DFT results

Within PBE, the (10-11) surface plane of CaMg2Sb2 (P-3m1, #164) (10.6 Å film) (remark: doubtful: it includes the strain energy of another functional's geometry) is found to have a surface energy of 0.70 J/m2.
The (010) surface plane of La3LuO6 (Cm, #8) (3.8 Å film) was studied in LDA, where its surface energy equals 1.01 J/m2.
Within PBEsol, the (100) surface plane of Al2Cu (C2/m, #12) (4.0 Å film) is found to have a surface energy of 1.33 J/m2.
Within PBEsol, the (111) surface plane of SrH2 (Fm-3m, #225) (10.2 Å film) (remark: doubtful: it includes the strain energy of another functional's geometry) is found to have a surface energy of 0.36 J/m2.
The (001) surface of CoFe (Cmme) (7.9 Å film) was studied in MACE-MPA-0 (machine-learned potential), where its surface energy equals 2.76 J/m2.
The (100) surface plane of Co2NiCu (I4/mmm, #139) (3.4 Å film) was studied in PBE (remark: doubtful: it includes the strain energy of another functional's geometry), where its surface energy equals 1.96 J/m2.
The (10-11) surface plane of trigonal Te (8.4 Å film) was studied in PBE+D3(BJ) (remark: doubtful: it includes the strain energy of another functional's geometry), where its surface energy equals 0.89 J/m2.
Within r2SCAN, the (110) surface plane of thortveitite-type Mg2As2O7 (10.3 Å film) (remark: doubtful: it includes the strain energy of another functional's geometry) is found to have a surface energy of 0.63 J/m2.
Within PET-OMat-S (machine-learned potential), the (100) surface plane of Si3CGe2 (I-4m2, #119) (7.3 Å film) is found to have a surface energy of 0.96 J/m2.
The (110) surface plane of MnFe (Pm-3m, #221) (5.9 Å film) was studied in r2SCAN (remark: doubtful: it includes the strain energy of another functional's geometry), where its surface energy equals 2.58 J/m2.
The (10-10) surface plane of Al6As5P (P31m, #157) (12.0 Å film) was studied in AM05 (remark: doubtful: it includes the strain energy of another functional's geometry), where its surface energy equals 0.66 J/m2.
Within MACE-MPA-0 (machine-learned potential), the (001) surface of AuCuSn2 (Pnnm) (6.5 Å film) is found to have a surface energy of 0.63 J/m2.
The (11-20) surface plane of TaSiC2 (R3m, #160) (4.8 Å film) was studied in rev-vdW-DF2 (remark: doubtful: it includes the strain energy of another functional's geometry), where its surface energy equals 2.19 J/m2.
Within EAM (force field), the (110) surface of Ti2AgCu (P4mm) (6.7 Å film) is found to have a surface energy of 1.31 J/m2.
Within r2SCAN, the (110) surface plane of rock-salt CaSe (Fm-3m, #225) (8.3 Å film) is found to have a surface energy of 0.87 J/m2.
Within SevenNet-0 (machine-learned potential), the (100) surface plane of ordered ZnS0.6Te0.4 (C2, #5) (4.5 Å film) is found to have a surface energy of 0.37 J/m2.